First-principles data

[r2SCAN] Cl solute atom in the Σ7 (321)/[-111] symmetric tilt GB in face-centred cubic Ir, Ir-site substitution, d = 1.0 Å from the GB plane, GB area per solute 0.83 nm² (remark: this method missed its lab check): energy of the segregated solute minus that of the solute on a substitutional site in bulk Ir = -1.88 eV